First-principles data

According to DFT (PBEsol), Pd3NiGe2Si2 (Pm) has a ⟨dNN⟩ (Pd site, 10-fold coordination) of 2.669 Å.
According to DFT (PBEsol), monoclinic ordered PtPdGe₀.₅Si₁.₅ (Pm) has a ⟨dNN⟩ (Pd site, 10-fold coordination) of 2.671 Å.
According to r2SCAN meta-GGA, monoclinic ordered PdGe₀.₂₅Si₀.₇₅ (P2₁) has a ⟨dNN⟩ (Pd site, 10-fold coordination) of 2.695 Å.